Calculations on an O atom (neighbours In at 2.07 Å (which has 4 O), In at 2.16 Å (5 O), In at 2.18 Å (6 O); 3.63 Å from the defect) at an O vacancy holding two H (charge 0; as two H on metals; the missing O was bonded to 2 Ga and 2 Zn; nearest metals Ga at 1.8 Å, Zn at 2.1 Å, Ga at 2.7 Å, Zn at 2.7 Å and Zn at 3.6 Å) in underdense amorphous InGaZnO4 of density 5.24 g/cm³ with r²SCAN (remark: such values missed their lab check; a learned potential made the glass; includes a lasting rearrangement of the glass) yield a ¹⁷O C_Q of 4.74 MHz and a quadrupolar asymmetry parameter ηQ of 0.23.

Calculations on the reaction Ru(PhEt)* + O* → Ru(cyclo[C(CHCH3)CHCHCHCHCH])* + OH* on Ru(0001) (PhEt: ethylbenzene) with rev-vdW-DF2 (remark: the barrier may be too low, as DFT didn't follow the whole path) yield a carbon-hydrogen distance in the activated complex (bond being broken) of 1.57 Å, a hydrogen-oxygen distance in the activated complex (bond being formed) of 1.09 Å, a magnitude of the TS imaginary frequency with the slab atoms held fixed of 437 cm⁻¹, a total net Bader charge of the adsorbed species in the TS geometry of -0.44 e and a zero-point energy contribution to the forward activation barrier of -0.14 eV.

With r2SCAN+rVV10, we obtain for In cluster with 4 atoms on Mo(110) (lowest-energy structure found, unreacted with the surface) (remark: this method missed its lab check; a larger cell may hold a lower, longer shape) an energy gain per atom on clustering of isolated adatoms (positive if clustering is favorable) of 0.22 eV, an E_detach (one atom to an isolated adatom) of 0.37 eV, a cohesive energy per atom of the adsorbed cluster, including its bonding to the surface, vs. free atoms (positive = bound) of 3.56 eV and a fragmentation energy into adsorbed clusters of 2 and 2 atoms of 0.37 eV.

Calculations on a surface Si atom (bonded to 4 Ni and Si, and to C of the adsorbate; 0.1 Å above the adsorbate-free surface's top heavy atom) beside reacted EtCOOH (split into C3H5O (on Ni and Si) and OH (on Si)) on bare, unpassivated NiSi(010) (space group No. 62, Pnma setting, b shortest) (areal coverage of 0.89 per square nanometer) with PBEsol ΔSCF on r2SCAN+rVV10 geometries (remark: its lab check passed, but had no case like this; the thin slab distorts; the surface is metastable, as it has a lower form; other products may be lower) yield a Si 2p3/2 binding energy (referenced to the Fermi level, calibrated to one measured line) of 99.22 eV and a Si 2p3/2 relative binding energy (substrate line set to zero) of -0.54 eV.

With PBEsol, we obtain for Ca/V co-doped rocksalt AlN with 16.7% Ca and 8.33% V on the cation sites (zero stress, one Al36Ca8V4N48 special quasirandom structure (SQS)) (remark: the same calculation in r2SCAN+rVV10 missed its lab check) a ΔE relative to wurtzite of 197.3 meV per formula unit.

Calculations on the reaction SiH3Cl(g) → SiH2Cl* + H* (dissociative adsorption) at the two atoms of one dimer (bare Ge and bare Ge) on otherwise H-covered Si(001) with a (2×1) reconstruction (2.36 nm² surface cell) with r2SCAN+rVV10 (remark: this method missed its lab check on barriers) yield an activation energy with respect to the adsorbed reactant of 0.34 eV, a transition state energy with respect to the isolated reactants of -0.03 eV, an Ea,rev of 1.84 eV and an overall kinetic barrier (largest cumulative energy climb between any state and a later one) of 0.34 eV.

Calculations on the reaction O-H* + Ru(cymene)(chd) → O-Ru(cymene)(chd·H)* (Ru(cymene)(chd) = (1,3-cyclohexadiene)(p-cymene)ruthenium) at a full inhibitor layer of bis(dimethylamino)dimethylsilane (bound by SiMe2(NMe2)2 + H* → SiC4H12N* + C2H7N; 0.7 per nm²) on methylated amorphous SiO2 (a model of SiOCH), with 2.8 Si-CH3 and 1.4 OH per nm² (1.45 nm² cell) with HSE06-D3(BJ)//r2SCAN+rVV10 (remark: not checked against measurements; one patch of a glass that a learned potential made; the slab may have a lower form) yield an energy of the adsorbed products relative to the separated reactants of -0.41 eV.

With CCSD(T)//ωB97X-D3(BJ), we obtain for the electron-attachment-induced cleavage of vapor-phase Hf(SiH3)Cl3 into neutral Hf(SiH3)Cl2 and the atomic chlorine anion (remark: not checked against measurements) a thermochemical onset at 0 K of 1.89 eV.

Calculations on a Zn atom (bonded to 4 O; 2.40 Å from the defect) at interstitial H (charge -1; as a hydroxyl; nearest metals Zn at 2.4 Å, Zn at 2.5 Å, In at 2.6 Å, In at 2.6 Å and In at 2.7 Å) in amorphous indium gallium zinc oxide with an atomic ratio of In:Ga:Zn = 2:1:3 with LAK on r2SCAN geometries (remark: such values missed their lab check; a learned potential made the glass; metals trap two of the electrons, and in HSE06 such forms are almost never as stable as charge +1; includes a lasting rearrangement of the glass) yield a ⁶⁷Zn C_Q of 19.9 MHz.

With rev-vdW-DF2, we obtain for the Ag_Ni defect 0.2 Å beneath the Al/Ni-terminated (110) surface of NiAl a vertical position of Ag above the clean surface's outermost atoms of 0.44 Å, a distance of Ag from the ideal lattice position of 0.64 Å, a nearest-neighbor Ag–Al distance of 2.62 Å, a nearest-neighbor Ag–Ni distance of 2.94 Å, an AIM atomic charge q_Ag of -0.96 e and a maximum host-atom displacement of 0.11 Å.

Calculations on Hf-doped rutile TiO2 (1 Hf replacing Ti in 8 formula units) ((101) thin film commensurately strained to IrO2, film space group P-1) with PBEsol (remark: not checked against measurements; for one orientation of the dopants) yield a lowest non-acoustic phonon frequency at the gamma point (24-atom cell, LO-TO splitting omitted) of 45 cm⁻¹ and a highest optical phonon frequency at q = 0 (24-atom cell, no non-analytical correction) of 833 cm⁻¹.

Calculations on interstitial C at the Σ5(210)[001] STGB in CsCl-type RuAl (with 0.84 solute atoms per square nanometre) with LAK + Landauer transport (remark: the same calculation in r2SCAN missed its lab check on pure metals' clean boundaries; may not be converged) yield a segregation-induced change in GB specific resistance of 0.2 fΩ m², a resistance-area product of 2.15 fΩ m², a 1 − T̄ (T̄ = mean electron transmission probability) of 74.1 % and a Landauer conductance per unit area of 0.3443 ×10¹⁵ S/m².

Calculations on a slab model of the monoclinic HfO2 (-111) surface (P21/c, free-standing, 8 cation layers) (4 H2O(ads) per side per cell, cell area 44 Å²) with LDA on r2SCAN+rVV10 geometries (remark: not checked against measurements; some molecules are loosely bound and turn easily; sensitive to the arrangement of H) yield an absolute value of the vacuum-level discontinuity across the film of 0.00 eV.

With RPBE at r2SCAN's lattice, we obtain for a C substitutional on O adjacent to a Ti substitutional on Ga in monoclinic gallium sesquioxide (charge state -1, 4-fold coordinated O site and 6-fold coordinated Ga site, C1 symmetry) a length of the shortest C–Ga bond at the defect center of 1.867 Å.

Calculations on a Ga atom (bonded to 4 O; 2.88 Å from the defect) at interstitial H (charge -1; as a hydroxyl; nearest metals In at 2.4 Å, In at 2.5 Å, In at 2.6 Å, Ga at 2.9 Å and In at 2.9 Å) in a-In-Ga-O (cation ratio In:Ga = 3:1) with r²SCAN (remark: such values missed their lab check; a learned potential made the glass; it may ionize in a larger cell; metals trap two of the electrons, and in HSE06 such forms are almost never as stable as charge +1) yield a ⁷¹Ga quadrupole coupling constant (C_Q) of -15.9 MHz and a quadrupolar asymmetry parameter ηQ of 0.78.

Calculations on a Ge substitutional on Si adjacent to an O substitutional on N in β-trisilicon tetranitride (charge -1, on the N site with 3 Si at 1.73 Å, atom: Si with 1 O at 1.63 Å and 3 N at 1.73 to 1.74 Å, 1.6 Å from the defect) with HSE06 ΔSCF on r2SCAN geometries (remark: such values missed their lab check; the frozen core may make Si's shifts 10 to 20% too large) yield a Si 2p core-level shift relative to the perfect crystal of -0.11 eV.